RPBE gives Si diffusion along the Σ7 (321)[-111] symmetric tilt grain boundary in bcc Mo (remark: the same calculation in r2SCAN missed its lab check) an E_m of the substitutional Si–Mo vacancy pair along [-111] of 1.55 eV, an E_m of the substitutional Si–Mo vacancy pair along [1-45] of 2.44 eV, a barrier to silicon migration by an interstitial or interstitialcy mechanism along [-111] of 0.28 eV and a barrier to silicon migration by an interstitial or interstitialcy mechanism along [1-45] of 2.92 eV.